Calculated properties

compound, symmetry, case, theory, remark, result
Hg3MgS4, P3m1, -, vdW-DF-cx, without LO-TO splitting, ω_max(Γ) 345 cm^-1
Al3PSb2, I-4m2, -4.5% biaxial strain in the (001) plane, r2SCAN, -, average volume per atom 25 Å³/atom